At the DFT-r2SCAN level, a (110) film of Sc2PdCu2 (about 12 Å thick (on the ordered crystal's own axes), with Au for the outermost Cu) shows a mean density of states in a window of roughly ±0.2 eV centred on EF of 0.552 states/eV per atom.

According to DFT-HSE06, the (100) surface of InGa4Sb5 (I-4) (4.9 Å film) has a calculated band gap of 0.5 eV.

At the DFT-r2SCAN level, orthorhombic Ba5RhAu2 (No. 55) shows a mean density of states in a window of roughly ±0.4 eV centred on EF of 0.684 states/eV per atom.

At the MACE-MPA-0 (machine-learned potential) level, LaRu2AlO6 (Pmn21) (remark: without LO-TO splitting) shows a highest optical phonon frequency at Γ of 595 cm⁻¹.

At the r2SCAN+rVV10 level, Nb on a lattice site in epsilon-Fe (1/36 substitution) (remark: doubtful: it includes the strain energy of another functional's geometry) shows a substitution energy E_sub of -15.4 eV.

According to DFT-PBEsol, the (110) surface of AuSnBi (F-43m) (4.8 Å film) has a WF of 4.2 eV.

At the DFT-HSE06 level, orthorhombic La2RhPdGe4 (No. 38) shows a calculated band gap of 0.0 eV.

According to DFT-r2SCAN, a neutral vacant Ga site (next to 4 As) in orthorhombic ordered Ga0.4Al0.6P0.2As0.8 (No. 44) (30-atom simulation cell) has an average outward relaxation of the first-neighbor shell around the defect of -0.095 Å and a max. displacement of host atoms of 0.098 Å.

At the DFT-HSE06 level, a thin film exposing the (100) face of Rh2CoSe6 (approximately 9 Å thick, indexed in the ordered unit cell, with S on the outermost Se sites) shows a WF of 5.4 eV.

According to DFT-HSE06, orthorhombic Al2SiO5 (No. 63) has a harmonic average of the effective mass of holes over crystal directions of 1.877 m0.

According to r2SCAN+D3(BJ), a F dopant on a S site (site 3 of 6) in trigonal HfTaSnS6 (No. 156) (1/24 substitution) has a mean density of states in a window of roughly ±0.4 eV centred on EF of 0.310 states/eV per atom.

At the DFT-HSE06 level, a (001) slab of monoclinic CsAuSe2S (No. 15) (film 3.5 angstroms in thickness) shows a calculated lowest direct band-gap energy E_dir of 3.122 eV.

According to DFT-PBEsol, a neutral vacant S site in tetragonal Cs2Lu2Bi2S (No. 139) (35-atom simulation cell) has a mean density of states in a window of roughly ±0.4 eV centred on EF of 0.330 states/eV per atom.

At the DFT-PBEsol level, Sb substituting for Zr in Pb3Zr2TiO9 (Amm2) (1 in 4) shows a substitution energy E_sub of 7.1 eV.

According to WC, tetragonal CaPdPtAu4 (No. 119) (remark: doubtful: it includes the strain energy of another functional's geometry) has an enthalpy of mixing ΔH_mix from the I4/mmm end members CaPd2Au4 and CaPt2Au4 of -1.360 meV per atom.

At the MACE-MPA-0 (machine-learned potential) level, Y3Ag3Si2Ge (P-62m) (remark: without LO-TO splitting) shows a highest optical phonon frequency at Γ of 266 cm⁻¹.

According to DFT-HSE06, monoclinic Y2CoS (No. 11) has a calculated band gap of 0.0 eV.

At the DFT-HSE06 level, SrSnF6 (Fm-3m) shows an E_f of -3.2 eV/atom.

According to DFT-HSE06, orthorhombic IrIn2O6 (No. 58) has a calculated band gap of 0.0 eV.

According to DFT-PBEsol, ZrPtZn (P-62m) has a bulk modulus K of 162 GPa.

According to DFT (LDA), a Pt dopant on a Ni site in CuAl2-type Ta2Ni (1/8 substitution) has a mean density of states in a window of roughly ±0.4 eV centred on EF of 0.914 states/eV per atom.

According to HISS, the (100) surface of Nb2Rh5Pt5 (C2/m) (5.2 Å film) has a calculated band gap of 0.0 eV.

According to BEEF-vdW, a neutral vacant Y site (next to 1 Pt and 5 S) in tetragonal Y5PtS4 (No. 139) (30-atom simulation cell) has a mean density of states in a window of roughly ±0.4 eV centred on EF of 0.465 states/eV per atom.

According to DFT-PBEsol, Ge substituting for In (next to 6 Pd) in Y2PtPd3In2 (P3m1) (1 in 8) has a substitution energy E_sub of -0.1 eV.